According to r2SCAN+rVV10, the band of the Si-O stretch of OH bonded to Hf and Si (mixed with the motion of the slab's own bonds; one mode per cell) at the reacting site after the step Hf-O-H* + ZrCl4 → Hf-O-ZrCl3* + HCl (earlier: HfCl4 binds at O-H and loses Cl as HCl, then H2O replaces the grafted group's Cl with OH, releasing HCl (three times)) on hydroxylated (101) face of α-cristobalite SiO2 with 4.9 OH nm⁻² present as single silanols (simulation cell of 1.6 nm²) (remark: the product may have lower forms) has a mean bond distance of the stretching bonds of 1.686 Å and a Cartesian force constant of the bonded pair projected onto the bond axis of 17.3 eV/Å².
According to PBEsol, the band of the antisymmetric Mo-O stretch of O bonded to Mo (one mode per cell) at the reacting site after the step Si-H* + MoO2Cl2 → Si-MoO2Cl* + HCl on H-passivated Si(111) surface with one H bonded to each top-layer Si (simulation cell of 1.2 nm²) (remark: the product may have lower forms) has a mean bond distance of the stretching bonds of 1.690 Å.